Simulation summary

Formula, Space group, Functional, Remark, Relative energy vs. P21/m ordering [meV/atom]
Ta3VC4, Cmmm, LAK, doubtful: it includes the strain energy of another functional's geometry, -2.543